DFT results

OH-terminated amorphous Al2O3 (7.2 OH nm⁻²), reaction O-H* + SiPh(OMe)3 → O-SiPh(OMe)2* + MeOH (SiPh(OMe)3 = trimethoxy(phenyl)silane), 2.22 nm² surface unit cell, gas-phase pressure of 10 Pa by transition-state theory on HSE06-D3(BJ)//r2SCAN+rVV10 (remark: r2SCAN+rVV10 missed its lab check on sticking probabilities; a higher saddle may lie on the way; an unconfirmed saddle; from a constrained structure, not a true saddle; one patch of a glass that a learned potential made; the saddle may be that of another motion; the slab has a lower form) → log10 of the net rate per site in s⁻¹ at 150 °C, for this reaction in the absence of competing ones -1.8, log10 of the net rate per site in s⁻¹ at 250 °C, for this reaction in the absence of competing ones -0.7, log10 of the net rate per site in s⁻¹ at 350 °C, for this reaction in the absence of competing ones -1.3, log10 of the net rate per site in s⁻¹ at 450 °C, for this reaction in the absence of competing ones -1.8
TiN(100) (clean surface), reaction [C5H9O2]* + Mo(CO)6 → [C5H9O2]Mo(CO)5* + CO at a full inhibitor layer of pivalic acid (bound by tBuCOOH → C5H9O2* + ½ H2; 3.9 per nm²), 1.78 nm² surface unit cell, gas-phase pressure of 10 Pa by transition-state theory on r2SCAN+rVV10 (remark: not checked against measurements; from a constrained structure, not a true saddle; its electronic state is in doubt; the final products' energy is unknown; the reference layer relaxed to a lower form; with estimated vibrations) → log10 of the net rate per site in s⁻¹ at 150 °C, for this reaction in the absence of competing ones -61.9, log10 of the net rate per site in s⁻¹ at 250 °C, for this reaction in the absence of competing ones -50.4, log10 of the net rate per site in s⁻¹ at 350 °C, for this reaction in the absence of competing ones -42.6
W(110) with a (2×1) overlayer of 0.5 ML O in threefold hollow sites, reaction HfCp(NMe2)3 → C11H22HfN3* + H* (by C-H scission, on the surface's metal atoms; HfCp(NMe2)3 = (cyclopentadienyl)tris(dimethylamido)hafnium), 1.13 nm² surface unit cell, gas-phase pressure of 10 Pa by transition-state theory on r2SCAN+rVV10 (remark: this method missed its lab check on sticking probabilities; assumes that the H is carried off; crowded by its periodic images) → log10 of the net rate per site in s⁻¹ at 150 °C, for this reaction in the absence of competing ones 2.8, log10 of the net rate per site in s⁻¹ at 250 °C, for this reaction in the absence of competing ones 2.4, log10 of the net rate per site in s⁻¹ at 350 °C, for this reaction in the absence of competing ones 0.8
bare Cu(111), reaction [C6H6N]* + CoCp(CO)2 → C5H5* + [C6H6N]Co(CO)2 (CoCp(CO)2 = dicarbonyl(cyclopentadienyl)cobalt) at a full inhibitor layer of aniline (bound by aniline → C6H6N* + ½ H2; 5.4 per nm²), less one molecule per cell,, 1.48 nm² cell, gas at 10 Pa by transition-state theory on r2SCAN+rVV10 (remark: not checked against measurements; a higher saddle may lie on the way; a lower path may exist; an inhibitor lifts off the surface, over an unknown barrier; from a constrained structure, not a true saddle; with estimated vibrations) → log10 of the net rate per site in s⁻¹ at 150 °C, for this reaction in the absence of competing ones -24.6, log10 of the net rate per site in s⁻¹ at 250 °C, for this reaction in the absence of competing ones -20.0, log10 of the net rate per site in s⁻¹ at 350 °C, for this reaction in the absence of competing ones -16.9
Ge(100)-(2×1):H with one H per dimer atom, reaction Ge-H* + B2H6 → Ge-B2H5* + H2, 1.28 nm² surface unit cell, gas-phase pressure of 10 Pa by transition-state theory on rev-vdW-DF2//r2SCAN+rVV10 (remark: this method missed its lab check on sticking probabilities; a higher saddle may lie on the way; other bonds change too; the saddle may be that of another motion) → log10 of the net rate per site in s⁻¹ at 150 °C, for this reaction in the absence of competing ones -11.4, log10 of the net rate per site in s⁻¹ at 250 °C, for this reaction in the absence of competing ones -8.9, log10 of the net rate per site in s⁻¹ at 350 °C, for this reaction in the absence of competing ones -7.2, log10 of the net rate per site in s⁻¹ at 450 °C, for this reaction in the absence of competing ones -5.9
bare Mo(110), reaction [C4H7O]* + MoF6 → F* + [C4H7O]MoF5* at a full inhibitor layer of butanal (bound by butanal → C4H7O* + ½ H2; 5.9 per nm²), less one molecule per cell,, 1.54 nm² cell, gas at 10 Pa by transition-state theory on optB88-vdW//r2SCAN+rVV10 (remark: not checked against measurements; from a constrained structure, not a true saddle; the adsorbed precursor is ionized, so this holds only at about one per cell; the product can fall back, so it assumes a further step that takes 1 s; with estimated vibrations) → log10 of the net rate per site in s⁻¹ at 250 °C, for this reaction in the absence of competing ones -3.1, log10 of the net rate per site in s⁻¹ at 400 °C, for this reaction in the absence of competing ones -3.0, log10 of the net rate per site in s⁻¹ at 550 °C, for this reaction in the absence of competing ones -4.5
wurtzite-type CoO(0001) surface with a bridging OH coverage of 5.7 nm⁻² (model of the native oxide of Co), reaction O-[C3H9Si]* + Ru(EtCp)2 → O-Ru(EtCp)* + [C3H9Si]EtCp (Ru(EtCp)2 = bis(ethylcyclopentadienyl)ruthenium) at a full inhibitor layer of (dimethylamino)trimethylsilane (bound by SiMe3(NMe2) + H* → SiC3H9* + C2H7N; 2.8 per nm²), 1.40 nm² surface unit cell, gas-phase pressure of 10 Pa by transition-state theory on optB88-vdW//r2SCAN+rVV10 (remark: not checked against measurements; from a constrained structure, not a true saddle; the final products' energy is unknown; this method nearly closes the oxide's gap; with estimated vibrations) → log10 of the net rate per site in s⁻¹ at 150 °C, for this reaction in the absence of competing ones -66.2, log10 of the net rate per site in s⁻¹ at 250 °C, for this reaction in the absence of competing ones -53.7, log10 of the net rate per site in s⁻¹ at 350 °C, for this reaction in the absence of competing ones -45.3
Si(100)-(2×1):H with one H per dimer atom, reaction Si-H* + Hf(MeCp)2Me(OMe) → Si-OMe* + HfH(MeCp)2Me (Hf(MeCp)2Me(OMe) = methoxo(methyl)bis(methylcyclopentadienyl)hafnium), 1.18 nm² surface unit cell, gas-phase pressure of 10 Pa by transition-state theory on rev-vdW-DF2//r2SCAN+rVV10 (remark: this method missed its lab check on sticking probabilities; a higher saddle may lie on the way; an unconfirmed saddle; from a constrained structure, not a true saddle) → log10 of the net rate per site in s⁻¹ at 150 °C, for this reaction in the absence of competing ones -14.5, log10 of the net rate per site in s⁻¹ at 250 °C, for this reaction in the absence of competing ones -12.4, log10 of the net rate per site in s⁻¹ at 350 °C, for this reaction in the absence of competing ones -11.0, log10 of the net rate per site in s⁻¹ at 450 °C, for this reaction in the absence of competing ones -9.9